1. ordered Hf0.5Zr0.5O2 in No. 4, S at the O position, an ordered alloy, on the 2a site with 2 Zr + 1 Hf + 1 O neighbours at a mean 2.21 Å, in the growth that favours it most, with chemical potentials relative to the elements of -0.11 eV for S and -2.95 eV for O: r2SCAN with HSE06 band edges (remark: an unsure finite-size correction; not checked against measurements) formation energy with Fermi level at valence band top (charge +6) -7.06 eV
2. cubic ordered In0.25Al0.75P in No. 215, Ca at the In position, an ordered alloy, in the growth that favours it most, with chemical potentials relative to the elements of -2.4 eV for Ca and -0.52 eV for In: r2SCAN with HSE06 band edges (remark: the defect may not keep this charge in a larger cell; not checked against measurements) formation energy with Fermi level at valence band top (charge +2) 3.20 eV, formation energy with Fermi level at valence band top (charge +1) 3.11 eV